Calculated properties

all-amorphous ZrO2-on-Al2O3 stack, O atom (bonded to 1 Al at 1.84 Å and 2 Zr at 2.06 to 2.10 Å; 1.7 Å from the defect's centre; 1.3 Å into the amorphous ZrO2 from the interface) at an O vacancy (charge +2; 1.7 Å into the amorphous ZrO2 from the interface) in a stack; PBEsol ΔSCF on HSE06 geometries (remark: atoms' shifts narrowly missed their lab check; one small model of the interface; includes a wider rearrangement of the stack); O 1s chemical shift relative to the same atom in the absence of the defect 0.27 eV; initial-state part of the defect-induced O 1s BE shift (same atom, with vs. without the defect) 0.32 eV; core-hole screening contribution to the O 1s shift with respect to the same atom in the absence of the defect -0.05 eV
the second transition state in the aqueous cleavage of the Si-O bond of Si(OH)2-O in the ring Si(OH)2O(SiH2O)3 (a cluster model of SiO2) by HF, 3 further explicit waters, etchant at 1 mol/L, associative path; at this point: H transfer; B3LYP-D4/C-PCM; r(Si–O_leaving) 1.870 Å; imag. freq. (abs. value) 550 cm⁻¹
AlN (aluminum nitride), N-on-Al antisite, μ_tot(q = +1) = 1 μB, μ_tot(q = 0) = 0 μB; r2SCAN (remark: such energies were too low in their lab check); vertical emission energy for radiative capture of an electron by the defect in charge state +1 2.29 eV; vertical excitation energy from the defect level to the CBM, initial charge state 0 4.60 eV; vertical emission energy for radiative hole capture at charge state 0 0.30 eV; E_opt (vertical), hole photoionization to the valence band from charge +1 2.62 eV
SnHCl2⁺ + H + 2e⁻ channel in electron ionization of gaseous SnH2Cl2; r²SCAN-D4//ωB97X-D3(BJ) (remark: not checked against measurements); Eth (thermochemical, 0 K) 11.21 eV
Ru_3 cluster on monolayer MoSe2, most stable isomer not lying flat on the surface; r²SCAN+rVV10; shortest Ru-Ru distance in the cluster 2.38 Å; d_min(Se_surf) 2.28 Å; total Bader charge of the cluster 0.33 e; total Hirshfeld spin moment of the cluster 3.4 μ_B; E_adh (vs. isolated cluster at its as-adsorbed geometry, positive if bound) 3.46 eV
bare C54-TiSi2(001), reaction Hf(OiPr)4 → C12H27HfO4* + H* (by C-H scission; Hf(OiPr)4 = tetraisopropoxohafnium), 1.57 nm² cell; r²SCAN+rVV10 (remark: the slab has a lower form); C–H separation at the saddle point for the bond that breaks 1.66 Å; lower limit on the imaginary-mode wavenumber at the TS 928 cm⁻¹; zero-point energy correction to the transition-state energy relative to the separated reactants -0.13 eV
an adlayer of AlCl on Ru(0001), 1.02 nm² cell; rev-vdW-DF2 (remark: the surface itself rearranges); work function Φ at 12.8 nm⁻² 5.32 eV; mean atoms-in-molecules (Bader) net charge per adsorbate at 12.8 per square nanometre 1.03 e
substitutional W at the Rh site of the Σ5 (310)[001] symmetric tilt grain boundary in CsCl-type RhAl, substitutional at a Rh site 1.3 Å from the GB plane, one solute per 0.84 nm²; r2SCAN (remark: not checked against measurements); E_seg relative to a substitutional site in bulk RhAl (negative if bound) -0.23 eV
P-4m2 Si3Ge with 3.8×10²⁰ Al atoms/cm³ occupying 1.04% of the Si positions, ordered alloy, periodic array of neutral dopants, site beside 2 Si and 2 Ge, at the undoped r2SCAN lattice, site symmetry mm2, no spin-orbit coupling; r2SCAN (remark: not checked against measurements; another form is close in energy, and other methods may prefer it); dopant-induced VB edge shift (host-core reference) 0.069 eV; remaining spectral weight at the top of the valence band 95 %; Al contribution to the valence band maximum 1.7 %; CBM energy of the doped crystal relative to the pristine CBM, after alignment at the host cores 0.025 eV; spectral weight PKm(k) of the conduction band edge state 99 %; fraction of the conduction band edge state on aluminum 0.4 %
In2O3 (space group Ia-3) with 6.25% of the In atoms replaced by Hf (1.9×10²¹ cm⁻³), periodically repeated neutral dopants, site with 6 O neighbors and point symmetry 2, r2SCAN lattice constants of the pristine host, no SOC; HSE06 on r²SCAN geometries (remark: this method missed its lab check; another form is close in energy, and other methods may prefer it); calculated carrier-induced bandgap shift at matched electron density (undoped host, uniform neutralising background) -0.203 eV; absorption-edge blueshift for the pristine host with as many added electrons and a uniform compensating background 1.597 eV; electron optical effective mass (undoped host, same electron concentration, jellium background) 0.428 mₑ; unscreened plasma energy ħω_p of the undoped host at the same electron density in jellium 2.48 eV
a-Al2O3 (7.2 OH/nm²), full inhibitor layer of butanoic acid (bound by nPrCOOH + OH* → C4H7O2* + H2O), A = 1.11 nm², θ = 4.5 molecules nm⁻²; r²SCAN+rVV10 (remark: one patch of a glass that a learned potential made; the slab has a lower form); energy of the highest occupied electronic state of the slab with respect to the vacuum level -5.46 eV; conduction band minimum of the slab relative to vacuum -1.36 eV
second reaction intermediate of Ge-Si bond breaking in the wet etching of SiGe by aqueous HF2⁻ (cluster model Ge(SiH3)(OH)2-SiH3), 1 further explicit water, etchant at 1 mol/L, associative path; at this point: with the bond broken and a new group on the center; B3LYP-D4/C-PCM; r(Ge–Si_leaving) 4.143 Å; interatomic distance between Ge and F in the new bond 1.798 Å; angle between the newly formed bond and the leaving-group bond 123 °
pristine Pt(111), one impact of a neutral 6.8 eV Xe atom, 45° off-normal incidence, aimed along a line 1.69 Å from one top-layer Pt atom and 0.41 Å from another, substrate temperature 0 K, at the instant of maximum force on the projectile; PBEsol on r²SCAN geometries (remark: not checked against measurements; one trajectory, not a mean); system potential energy measured from that of the unperturbed target and the free projectile 1.69 eV
bare Si(100) slab with p(2×2) dimer buckling, C atom (in C4H10AlO; bonded to 3 H and Al) of reacted AlMe2(OiPr) (split into C4H10AlO (on Si) and CH3 (on Si)), surface coverage 0.85 nm⁻²; r²SCAN ΔSCF on r²SCAN+rVV10 geometries (remark: not checked against measurements; other products may be lower); C 1s BE shift from the gas-phase DMAI value for C with bonds to 3 H and Al -0.51 eV; initial-state part of the C 1s shift (relative to C bonded to 3 H and Al in gaseous AlMe2(OiPr)) 1.46 eV; final-state (screening) part of the C 1s shift (relative to C bonded to 3 H and Al in gaseous AlMe2(OiPr)) -1.97 eV
Cu2Al3 [P-3m1], Cu on Al's site paired with one Al vacancy; r²SCAN + transition-state theory with r²SCAN vibrations (remark: this method missed its lab check on diffusion in compounds; its lowest form is Cu vacancy plus 2 × Cu on Al's site; a lower path may exist); log10 of the defect diffusivity in the basal plane in cm²/s at 300 °C -12.5
Σ99 (771)[1-10] symmetric tilt grain boundary in diamond-cubic C; HSE06 (remark: not checked against measurements; a lower structure may exist); EGB 2.534 J/m²
(101) surface of α-cristobalite SiO2 with 4.9 Q³ silanols/nm², band of the Hf-O stretch of OH bonded to Hf (mixed with the bend of OH bonded to Hf; the 2nd highest in wavenumber of 3 such; one mode per cell) at the reacting site before the step Hf-O-H* + SiCl4 → Hf-O-SiCl3* + HCl (earlier: HfCl4 binds at O-H and loses Cl as HCl, then H2O replaces the grafted group's Cl with OH, releasing HCl (three times)), 1.6 nm² surface cell; r²SCAN+rVV10 (remark: not checked against measurements; less sure, as it couples to atoms that were held); out-of-plane IR intensity per cell 1.0 km/mol
gas-phase dissociative electron attachment e⁻ + (CH2SiCl2)2 → C2H3Cl4Si2⁻ (SMILES Cl[Si]1(Cl)[CH][Si](Cl)(Cl)C1) + H, parent molecule: 1,1,3,3-tetrachloro-1,3-disilacyclobutane; PBE0-D3(BJ)//ωB97X-D3(BJ) (remark: not checked against measurements); Eth (thermochemical, 0 K) 0.94 eV
2×1 reconstruction of the clean Si(001) surface, reaction Si2H6(g) → Si2H5* + H* (dissociative adsorption; Si2H5 goes to the Si atom and H to the As atom) at the two atoms of one dimer (bare Si and bare As), 2.36 nm² supercell; r²SCAN+rVV10 (remark: not checked against measurements); adsorption energy of the reactant before it reacts (negative values mean binding) -0.65 eV
wurtzite GaN with Ca on 12.5% of the cation sites and Sn on 12.5% of the cation sites, stress-free, one quasi-random Ga36Ca6Sn6N48 cell; r2SCAN (remark: not checked against measurements); open-circuit longitudinal sound velocity along the c axis 7.11 km s⁻¹
single gas-phase pair of neutral Ar and Mo atoms, lowest state found, a positive value means Mo is the positive end of the dipole; scalar-relativistic r²SCAN; dipole moment at a separation of 1.2 Å 0.60 D; dipole moment at a separation of 1.3 Å 0.68 D; dipole moment at a separation of 1.4 Å 0.52 D; dipole moment at a separation of 1.5 Å 0.28 D; dipole moment at a separation of 1.6 Å 0.01 D; dipole moment at a separation of 1.8 Å -0.50 D
a-HfO2 (6.7 OH/nm²), tetrakis(ethylmethylamido)hafnium adsorbed on a full inhibitor layer of acetylacetone (enol) (bound by Hacac + OH* → C5H7O2* + H2O; 3.3 per nm²), 1.19 nm² periodic slab, gas held at 10 Pa; transition-state theory on r²SCAN+rVV10 (remark: not checked against measurements; crowded by its periodic images; one patch of a glass that a learned potential made; with estimated vibrations); log10(θ) at adsorption-desorption equilibrium for the intact molecule, 250 °C, reactions ignored -10.2
gas-phase reaction CH3C(CH3)O → CH3CO + CH3; optB88-vdW//PBE0-D3(BJ); molar enthalpy of reaction at 298 K 335.7 kJ/mol
gaseous Ru(CO)(CNMe)⁻, doublet, anion of: carbonyl(methyl isocyanide)ruthenium; ωB97X-D3(BJ); minimum center–ligand bond length r(Ru–C) 1.789 Å; longest Ru–C distance from the central atom to a ligand 1.804 Å; ∠C–Ru–C 98 °
4H-silicon carbide, substitutional Be impurity at the Si site, h configuration on the Si sublattice, M(q = 0) = 2 μ_B, M(q = -1) = 1 μ_B; DD-r²SCAN (remark: the spin is unsure; such values missed their lab check); vertical emission energy for radiative capture of an electron by the defect in charge state 0 2.46 eV; E_opt (vertical), hole photoionization to the valence band from charge 0 1.04 eV
gaseous AlMeEt⁻, singlet, anion of: ethyl(methyl)aluminium; ωB97X-D3(BJ); Al partial atomic charge (Hirshfeld) -0.18 e; Hirshfeld charge of the methyl ligand -0.39 e; Hirshfeld partial charge on the ethyl (Et) ligand -0.43 e
the gas-phase dissociation ZnEtI⁻ → ZnEt⁻ + I; ωB97M-V//ωB97X-D3(BJ) (remark: not checked against measurements); dissociation energy (T = 0 K) 3.03 eV
free-standing ZrO2(111) (cubic P-43m parent phase, thickness of 5 cation layers), in-plane lattice relaxed, with areas as cut, bare, held to its symmetry; r²SCAN+rVV10 (remark: not checked against measurements); polymorph energy of the bulk from which the slab was cut, measured from the monoclinic (P21/c) bulk 88.4 meV per cation
Cu2O(100) surface bearing 5.6 bridging OH groups per nm², representing the native oxide of copper, reaction O-[C3H9Si]* + MoCl5 → O-MoCl4* + [C3H9Si]Cl at a full inhibitor layer of (dimethylamino)trimethylsilane (bound by SiMe3(NMe2) + H* → SiC3H9* + C2H7N; 2.8 per nm²), 1.43 nm² periodic slab, gas held at 10 Pa; transition-state theory on rev-vdW-DF2//r²SCAN+rVV10 (remark: not checked against measurements; an unconfirmed saddle; its electronic state is in doubt; the adsorbed precursor is ionized, so this holds only at about one per cell; with estimated vibrations); log10[k(400 °C)/s⁻¹] for the adsorbed precursor state reacting -9.2
the gas-phase dissociative electron attachment e⁻ + CH2NH2 → NH2CH + H⁻, parent molecule: aminomethyl radical; ωB97M-V//ωB97X-D3(BJ) (remark: not checked against measurements); Eth (thermochemical, 0 K) 2.31 eV
anatase titania, substitutional Ge impurity at the Ti site, charge +1, spin 1/2, about Cs symmetry, nucleus: Ge with 6 O at 1.83 to 1.97 Å, part of the defect, 1.97 Å from the atom with the most spin; PBEsol on HSE06 geometries (remark: the isotropic part lacks core polarization); isotropic hyperfine coupling A_iso of the ⁷³Ge nucleus 7.96 MHz; anisotropic ⁷³Ge hyperfine coupling constant b (A∥ = a + 2b) 0.20 MHz
ligand substitution [Hg(NH3)(H2O)5]²⁺ + NH3 ⇄ [Hg(NH3)2(H2O)3]²⁺ + 2 H2O in aqueous medium; DLPNO-CCSD(T)/CBS//B3LYP-D4 plus ωB97M-V/SMD solvation with no outer waters (remark: the same calculation in ωB97M-V/SMD missed its lab check; the method's mean absolute error on like measurements is 9.5 log units); log10 K_assoc at T = 25 °C 14.6